Calculated properties

Within r2SCAN, hexagonal YRu$_{6}$P$_{4}$ (space group P$\bar{6}$m2) is found to have an atomic volume of 13.9 Å³ per atom.
monoclinic LiInTeSe (space group Cc) was studied in r2SCAN+rVV10, where its atomic volume equals 29.1 Å³ per atom.